The (311) face of NF3 (trifluoramine) (space group Fd-3, No. 203) was studied in r²SCAN+rVV10, where its surface energy σ equals 0.02 J m-2.
The (110) surface of Y3Ni3InSb2 (space group Imm2) (no spin) was studied in r2SCAN, where its surface energy σ equals 1.28 J m-2.